Calculated properties

compound & case & functional & remark & result \\
\hline
TmIn₃(100) on Si₂CN₄(100) & - & r²SCAN+rVV10 & this method failed a lab check: work of separation & work of separation 1.66 J/m² \\
scandium substitution for nickel at the NiSi(100)/Si(111) interface & 0.65×10¹⁴ per cm² & r2SCAN & another sort of site lies lower; an idealized interface; this method failed its lab check & shift of the electron barrier (doped less clean) 0.01 eV \\
TaGe₂ on a diamond(100) substrate & - & r2SCAN & - & interface energy 4.26 J/m² \\
Mo₅Si₃(100) on AgCd₂GaS₄(100) & - & r²SCAN+rVV10 & this method failed a lab check: work of separation & work of separation 2.14 J/m² \\
Cr₂AlC(0001) on NdSF(001) & - & r²SCAN+rVV10 & this method failed a lab check: work of separation & work of separation 2.34 J/m² \\
Os(0001) in contact with WC-terminated ζ-Fe2N-type W₂C(110) & - & r²SCAN+rVV10 & - & work of separation 5.00 J/m²; work of adhesion (at most twice the metal's surface energy) 5.00 J/m²; contact angle 68 degrees; spacing 1.31 Å \\
crystalline TaAlN₂/a-HfSiO₄ stack, with 7 O/nm² at the interface & - & r²SCAN with HSE06 band edges & a learned potential made the glass; doubtful & hole barrier 4.338 eV \\
ErAu₂ on an AlGaSb₂(001) substrate & - & r2SCAN & - & interface energy 0.62 J/m² \\
amorphous B0.8Si0.2O0.64N0.64 on GaAs & - & r2SCAN & a learned potential made the glass; this method failed its lab check & insulator density 1.839 g/cm³; insulator's optical permittivity 2.563 \\
ScAl₃(100) on InAs(100) & - & r²SCAN+rVV10 & - & shortest distance across 2.53 Å; interface dipole -0.35 eV \\
Pb(111) in contact with rock salt-type ScN(001) & - & r²SCAN+rVV10 & - & spacing 2.79 Å \\
NbC on an InGaP₂(110) substrate & - & r²SCAN with HSE06 band edges & this method failed a lab check: a barrier's change between two contacts on one III–V crystal; this method failed a lab check: a barrier's change between two nitrides or other such compounds on Si or Ge & electron barrier 0.64 eV; hole barrier 1.10 eV \\
crystalline Ir₃Al/a-HfSiO₄ stack & - & r2SCAN & a learned potential made the glass & work function of the parted electrode 4.977 eV; unrelaxed work of separation 1.551 J/m² \\
α-FeSi₂ on a Si(110) substrate, with Mg segregation & - & r2SCAN & - & interface energy 1.06 J/m² \\
amorphous Ge0.9Si0.1O2 on Ge & - & dielectric-dependent PBE0 & a learned potential made the glass; this method failed its lab check & computed insulator gap 7.262 eV \\
NbC(100) on top of AlInP₂(112) [zincblende (110)] & - & r²SCAN+rVV10 with HSE06 band edges & this method failed a lab check: a barrier's change between two metals on one substrate & electron barrier 1.15 eV; hole barrier 1.04 eV \\